DFT results

Si3H8* scission to SiH3SiHSiH3* + H* over Ni-terminated δ-phase Ni2Si (100) (lattice axes b < a < c) carrying 5.7 preadsorbed CO per nm², supercell area of 1.05 nm²
functional: harmonic transition-state theory on optB88-vdW//rev-vdW-DF2
remark: the same calculation in rev-vdW-DF2 missed its lab check on clean surfaces' barriers
log10 of the reactive sticking probability at 300 °C, assuming no blocking by the layer: 0.0